Calculated properties

When thermal ALD, film: CoSi, starting surface: CoSi(100), mixed Co/Si termination, pulse sequence: Co(CH₂CHCH₂)(CO)₃, Si₂H₆ (doses: 10 Pa for 2 s then 100 Pa for 10 s, with 5 s purges) is calculated with a mean-field microkinetic model on rev-vdW-DF2 (worse than guessing on published processes) (remark: this model missed its lab check; growth from the precursor alone may be false; the model has no sink for the precursor's carbon, so any that stays limits growth; no growth of CoSi, with solid C favoured; that may be false, as this functional puts deposition too far uphill; not yet steady), the net Co growth per cycle (100 °C) is 0.029 atoms/nm² and the net Si growth per cycle (100 °C) is 0.057 atoms/nm².
When thermal ALD of CoSi2 on Si-terminated CoSi2(111) from Co(iPr-dad)2, then Si2Cl6, then H2 (doses: 10 Pa for 2 s then 100 Pa for 10 s then 100 Pa for 10 s, with 5 s purges, iPr-dad: 1,4-diisopropyl-1,4-diazabutadiene) is calculated with a mean-field microkinetic model on optB88-vdW//rev-vdW-DF2 (worse than guessing on published processes) (remark: this model missed its lab check; growth from the precursor alone may be false; the model has no sink for the precursor's carbon, so any that stays limits growth; some by-products' volatility is assumed; no growth of CoSi2, with solid Si3N4 favoured; that may be false, as this functional puts deposition too far uphill), the net Co growth per cycle (400 °C) is 0.15 atoms/nm² and the net Si growth per cycle (400 °C) is 0.15 atoms/nm².